Simulation summary

Formula	System	Method	Remark	min E_seg vs. substitutional solute in bulk CoSi2 (E_seg < 0: segregation favored) [eV]
Cl incorporated on the Si sublattice where Si-terminated CoSi2(111) meets N-terminated WC-type TaN(0001) in a coincidence lattice	interfacial solute density of one atom per 0.86 nm², 7:12 surface cells in coincidence at 10.9°, TaN side strained by -2.2% and -2.2%	PBEsol	not checked against measurements; an idealized interface, with no sites tried inside the TaN; a lower structure may exist; the clean interface may be only metastable	-0.94
Cu substituting for Co at the coincidence interface of Si-terminated CoSi2(111) with N-terminated wurtzite AlN(000-1)	interfacial solute density of one atom per 1.10 nm², 9:13 surface cells in coincidence at 13.9°, AlN side strained by 0.7% and 0.7%	RPBE	not checked against measurements; an idealized interface, with no sites tried inside the AlN	-0.75